First-principles data

- orthorhombic Pca2₁ Hf0.5Zr0.5O2, biaxially strained (+3%) (011) film, single Hf16Zr16O64 SQS, coherent polarization reversal through the tetragonal structure: DFT-LDA (remark: not checked against measurements; the tetragonal structure is distorted) half of the polarisation reversal 2P_s along the c-axis 49.1 μC/cm²